Simulation summary

amorphous Ga-Zn oxide (Ga:Zn = 5:1), Ga atom (bonded to 4 O at 1.80 to 1.88 Å), defect-free, quenched sample 8 by HSE06 on r2SCAN geometries (remark: such values missed their lab check; a learned potential made the glass) → quadrupole coupling C_Q of ⁷¹Ga 21.6 MHz
zinc-blende boron nitride, C-on-N substitution neighboring a C-on-N substitution, most favourable atomic arrangement for each defect charge by DFT-HSE06 (remark: not checked against measurements) → transition level above valence band (0/-1) 1.69 eV, pressure coefficient of the transition level's height above the valence band (0/-1) 3 meV/GPa, pressure coefficient of the transition level's depth below the conduction band (0/-1) 1 meV/GPa
clean Ir(111), Cl atom (bonded to Si) of intact adsorbed SiMe2Cl2, coverage 0.98 × 10¹⁴ cm⁻² by PBEsol ΔSCF on r2SCAN+rVV10 geometries (remark: not checked against measurements; at best metastable, as a reacted form is lower; the hole is probably overscreened in this small cell; a charge-transfer final state, so the main line may lie higher) → core-level Cl 2p3/2 binding-energy shift (relative to Cl bonded to Si in gaseous SiMe2Cl2, after adding the adsorbate-free surface's work function) -0.44 eV
O vacancy near the interface of orthorhombic Hf<sub>0.5</sub>Zr<sub>0.5</sub>O<sub>2</sub>(100) on amorphous Al<sub>2</sub>O<sub>3</sub>, site bonded to 2 Hf and 2 Zr, 2.8 Å on the orthorhombic Hf<sub>0.5</sub>Zr<sub>0.5</sub>O<sub>2</sub> side of interface 2 by DFT-HSE06 (remark: one site in one model) → net spin moment (charge state -2) 0.00 μB, shortest distance across the vacancy, Hf-Zr (charge state -2) 3.13 Å
beta-Si3N4 (P63/m), Tc on Si's site, net spin 2 μB at charge +1 and 1 μB at charge 0 by HISS (remark: such values missed their lab check) → relaxation energy (charge +1, from the geometry of charge 0) 0.64 eV, Huang Rhys factor (charge +1, from the geometry of charge 0) 9.0, effective phonon energy (charge +1, along the +1/0 configuration coordinate) 59 meV, relaxation energy (charge 0, from the geometry of charge +1) 0.65 eV, Huang Rhys factor (charge 0, from the geometry of charge +1) 9.1, effective phonon energy (charge 0, along the +1/0 configuration coordinate) 59 meV
B1 tantalum carbide, Pt-on-Ta substitution by DFT-r2SCAN (remark: not checked against measurements) → relaxation volume 1.2 Å³, slope of the formation energy with tensile biaxial strain in the (001) plane -41 meV/%, slope of the formation energy with tensile strain under uniaxial stress along [100] -17 meV/%
*Pt(CH<sub>2</sub>CHCH<sub>2</sub>) + *O → *Pt(CH<sub>2</sub>CHCH) + *OH on Pt(111) by RPBE//rev-vdW-DF2 → activation barrier from the separately adsorbed reactants 1.45 eV
monoclinic zirconia (P2<sub>1</sub>/c), Mn-on-Zr substitution, charge +1, spin 2, about C1 symmetry, nucleus: O with 1 Mn at 1.83 Å and 2 Zr at 2.13 to 2.20 Å, 1.83 Å from the atom with the most spin by DFT-HSE06 → net p spin on the atom (in its PAW sphere) 0.072 electrons
lutetium-doped ZrO<sub>2</sub> in the polar Pca2_1 phase, Lu on 6.25% of cation sites with compensating V_O on 1.56% of O sites, (111) film, 0% biaxial strain, Zr<sub>30</sub>Lu<sub>2</sub>O<sub>63</sub> SQS cell, homogeneous polarization switching via the tetragonal phase by DFT-PBEsol (remark: not checked against measurements) → switching barrier 31.2 meV per formula unit, energy of the reversed state relative to the start, with the dopants left in place 8.2 meV per formula unit, spontaneous polarization (half the charge switched along c) 49.6 μC/cm²
O vacancy near the interface of Hf<sub>0.5</sub>Zr<sub>0.5</sub>O<sub>2</sub>/SiO<sub>2</sub> on the Si(001) substrate, 2.1 Å into the amorphous SiO2 from interface 2, the first interface of SiO2 with Hf0.5Zr0.5O2, at a site bonded to 2 Si by DFT-r2SCAN (remark: one site in one model; one charge is only metastable; includes a wider rearrangement of the stack; the same calculation in HSE06 missed its lab check) → transition level above valence band of Si (+2/0) -0.49 eV
manganese replacing aluminum at a Σ5 (210)[001] symmetrical tilt boundary in CsCl-structured RuAl, with 0.84 solute atoms per square nanometre by DFT-PBEsol → magnetic moment of the Mn solute 2.61 μB
amorphous In-Ga-Zn oxide (In:Ga:Zn = 2:1:3), O atom (bonded to 3 In and 1 Ga; to 2 In and 1 Ga without the defect; 3.64 Å from the defect) at an O vacancy with one H 3.6 Å away (charge -1; as H on metal; the missing O was bonded to 1 In, 2 Ga and 1 Zn; the metals nearest to the vacant site are Ga at 1.3 Å, In at 1.7 Å, Zn at 2.7 Å, Ga at 3.1 Å and Zn at 3.3 Å) by LAK on r2SCAN geometries (remark: such values missed their lab check; a learned potential made the glass; metals trap two of the electrons, and in HSE06 such forms are almost never as stable as charge +1) → quadrupole coupling C_Q of ¹⁷O -2.34 MHz
rhombohedral LaAlO3 (R-3c), N on O's site next to a vacancy of Al, in its lowest form at each charge by DD-r2SCAN (remark: rough, as the host's stress is far from linear; the pair may not be bound; not checked against measurements) → relaxation volume (charge -3, Fermi level at the valence band top) 11.2 Å³, relaxation volume (charge -3, Fermi level at the conduction band bottom) 15.2 Å³
4H-SiC (P63mc), vacancy of Si next to interstitial H, on the hexagonal site of Si, net spin 1 μB at charge 0 and 2 μB at charge -1 by HISS (remark: may be a broken-symmetry spin state; the spin is unsure) → mass-weighted displacement ΔQ between the charge states (0/-1) 0.87 amu^½ Å, largest displacement of an atom between the charge states (0/-1) 0.12 Å
the gas-phase ligand exchange SiH2I2 + Al(C2H5)3 → SiH2ICH2CH3 + Al(C2H5)2I by ωB97M-V//ωB97X-D3(BJ) (remark: not checked against measurements) → activation enthalpy at 298 K (from separated reactants, singlet path) 49.6 kJ/mol
HfZrO<sub>4</sub> (HZO) (P2<sub>1</sub>), Ag interstitial, ordered structure, atoms exchanged with the bulk elements by r2SCAN with HSE06 band edges (remark: a lower state may be missing; not checked against measurements) → formation energy with Fermi level in mid gap 5.69 eV, most stable charge with Fermi level in mid gap 1 e
the reaction SiH2Cl2* → SiH2Cl* + Cl* on Si-terminated Mo3Si(110) precovered with 3.7 PF3 per nm², 1.35 nm² cell by RPBE//rev-vdW-DF2 (remark: the layer rearranges into a higher form than its reference, and a lower one may exist) → reverse activation barrier from the separately adsorbed products 0.96 eV, energy of the transition state relative to the gas-phase reactant 1.36 eV, energy of the transition state less that on the clean surface, both relative to the gas 1.78 eV
(101)-oriented α-cristobalite SiO<sub>2</sub> with surface concentrations of 2.4 × 10¹⁴ OSi(CH3)3/cm² and 2.4 × 10¹⁴ OH/cm², C atom (in a molecule with no bond to the surface; bonded to 3 H and O; C-O 1.39 Å; one of 3 alike) of intact adsorbed Hf(OMe)4, coverage 0.61 × 10¹⁴ cm⁻² by r2SCAN+rVV10 (remark: one of several forms of this termination) → shortest bond length C-H 1.09 Å, longest bond length C-H 1.10 Å, height above the adsorbate-free surface's top heavy atom 2.4 Å
bare (101) surface of anatase TiO<sub>2</sub>, ordered monolayer of the phosphonic acid C7H9O3P (R-PO(OH)2 → RPO3H* + H*, R = benzyl, H* on a surface anion), grafting density 5.17 molecules/nm², 2 per simulation cell by BEEF-vdW on rev-vdW-DF2 geometries (remark: not checked against measurements; protons moved, so the layer isn't quite the equation's product) → reaction energy per molecule (from the uncoated surface and the gas, negative if favourable) -1.07 eV
rutile germanium dioxide (P4<sub>2</sub>/mnm), Co-on-Ge substitution, μ<sub>tot</sub>(q = 0) = 1 μB, μ<sub>tot</sub>(q = -1) = 0 μB by DFT-HSE06 (remark: such barriers missed their lab check, and real ones can be far lower) → classical capture barrier from the configuration-coordinate curves (electron capture at charge 0) 1.19 eV, Marcus capture barrier (electron capture at charge 0) 1.27 eV, classical capture barrier from the configuration-coordinate curves (hole capture at charge -1) 0.07 eV, Marcus capture barrier (hole capture at charge -1) 0.07 eV
oxygen vacancy with incorporated nitrogen near the interface between amorphous La<sub>2</sub>O<sub>3</sub> and the amorphous HfO<sub>2</sub> beneath it, a-HfO<sub>2</sub> side of interface 1, d = 0.5 Å by DFT-HSE06 (remark: one site in one model; a lower structure may be missing; not checked against measurements) → passivation reaction energy (negative if exothermic) exchanging atoms with N2 molecules (Fermi level at mid-gap of amorphous La2O3) 0.55 eV, passivation reaction energy (negative if exothermic) from NH3, releasing 3/2 H2 (Fermi level at mid-gap of amorphous La2O3) 1.66 eV
ZnO (space group P6_3mc) doped with 5.9×10²⁰ cm⁻³ of Pb replacing 1.39% of the Zn atoms, neutral dopants on a regular lattice, r2SCAN cell of the dopant-free crystal, SOC off by LAK on r2SCAN geometries (remark: not checked against measurements) → theoretical mean energy of the impurity band in the gap (above the valence band edge) 0.56 eV, theoretical bottom of the impurity band in the gap (above the valence band edge) 0.42 eV, theoretical top of the impurity band in the gap (above the valence band edge) 0.59 eV, filling of the impurity band in the gap 100 %, share on Pb of the impurity band in the gap 22 %, share on Pb's neighbors of the impurity band in the gap 56 %
zircon (ZrSiO<sub>4</sub>), diffusion of interstitial In, path: the lowest for long-range travel along one line, charge +3 by DFT-HSE06 (remark: a rival form or path lies close; not checked against measurements) → lowest principal value of the saddle's elastic dipole less the ground state's orientation average (positive if it expands the crystal) -21.3 eV, middle principal value of the saddle's elastic dipole less the ground state's orientation average (positive if it expands the crystal) 4.4 eV, highest principal value of the saddle's elastic dipole less the ground state's orientation average (positive if it expands the crystal) 6.8 eV
a shorted capacitor of polar (Pca21) Hf0.5Zr0.5O2 (111) between Ru(0001) electrodes, 6 cation planes thick, ordered alloy, hcp Ru strained to fit the film, abrupt single-domain model, polarization counted from cubic fluorite, with Nb in place of the metal of the electrode's first plane at its top interface, at the bottom electrode by r2SCAN+rVV10 (remark: this method missed its lab check; includes any change in the interface's bonding) → change in the electron barrier on polarization switching (pointing away from the electrode minus toward it) -0.25 eV, effective screening length -0.031 Å
a regular Si-Si bond with added F near the interface of SiO2 on relaxed Si0.5Ge0.5(001), 0.7 Å into the Si0.5Ge0.5 from interface 2 by DFT-HSE06 (remark: one site in one model; this method missed its lab check) → isotropic Si-29 hyperfine coupling of the atom with the most spin (charge state 0) -433.5 MHz
clean (100) surface of germanium with p(2×2) ordering of buckled dimers, Cl atom (in AlCl2; bonded to Al; one of 2 alike) of the adsorbed product of the step AlCl3 → AlCl2* + Cl*, coverage 0.78 × 10¹⁴ cm⁻² by r2SCAN ΔSCF on r2SCAN+rVV10 geometries (remark: not checked against measurements; the product may have lower forms) → core-level Cl 2p3/2 binding-energy shift (relative to Cl bonded to Al in gaseous AlCl3) -3.26 eV, initial-state part of the Cl 2p3/2 shift (relative to Cl bonded to Al in gaseous AlCl3) -1.38 eV, final-state (screening) part of the Cl 2p3/2 shift (relative to Cl bonded to Al in gaseous AlCl3) -1.88 eV
trigonal yttrium oxyfluoride, Ag-on-Y substitution by DFT-HSE06 (remark: this charge state isn't settled) → distance from the Ag atom to its nearest neighbour, O (charge +3) 1.95 Å, displacement of the Ag atom from the lattice site (charge +3) 0.92 Å
the reaction CH3CH(CH3)OH* → CH3CH(CH2)OH* + H* on Ru(0001) precovered with 1.9 (Cp) per nm², 1.59 nm² cell by RPBE//rev-vdW-DF2 (remark: any barrier to entering the layer is left out) → energy of the transition state relative to the gas-phase reactant 1.34 eV
monoclinic hafnium oxide, Y-on-Hf substitution neighboring a F-on-O substitution, charge -1, spin 1/2, on the O site with 3 Hf at a mean 2.08 Å, about C1 symmetry, nucleus: O with 4 Hf at 2.12 to 2.29 Å, 2.12 Å from the atom with the most spin by r2SCAN on HSE06 geometries (remark: in a test radical the isotropic part was over 25% off the all-electron value) → isotropic ¹⁷O hyperfine coupling a -9.72 MHz, axial ¹⁷O hyperfine coupling b (A∥ = a + 2b) -6.99 MHz
scandium-doped ZrO<sub>2</sub> in the polar Pca2_1 phase, Sc on 12.5% of cation sites with compensating V_O on 3.12% of O sites, in-plane cell vectors of the polar phase's (001) plane scaled by 0% biaxial strain, own orientation of lowest energy, one special quasi-random Zr<sub>28</sub>Sc<sub>4</sub>O<sub>62</sub> cell by DFT-r2SCAN (remark: not checked against measurements) → energy relative to the polar Pca21 film 0.0 meV per formula unit
Si<sub>2</sub>Cl<sub>6</sub>* dissociation to SiCl<sub>2</sub>SiCl<sub>3</sub>* + Cl* on the (111) face of Si-terminated C54 TiSi<sub>2</sub> carrying 8.8 Cl per nm², periodic surface cell of 1.36 square nanometres by harmonic transition-state theory on r2SCAN+rVV10//rev-vdW-DF2 (remark: the same calculation in rev-vdW-DF2 missed its lab check on clean surfaces' barriers; the layer has a lower arrangement that the search missed; the surface itself rearranges; counts from the reactant's rearranged layer; the search may have missed a lower arrangement of the layer; may include a further rebuilding of the surface; may be too fast, as any rise to the separated fragments isn't counted) → log10 of the reaction probability per collision from the gas (300 °C, if the layer doesn't block it) -19.7
antipolar orthorhombic (Pbca) ZrO<sub>2</sub> co-doped with 6.25 cat.% Y and 6.25 cat.% V, unstressed, disorder represented by a single Zr<sub>28</sub>Y<sub>2</sub>V<sub>2</sub>O<sub>64</sub> quasirandom cell by HSE06 on r2SCAN+rVV10 geometries (remark: not checked against measurements) → highest filled level relative to the polar Pca21 phase's (aligned at the anions) -0.06 eV, lowest empty level relative to the polar Pca21 phase's (aligned at the anions) -0.27 eV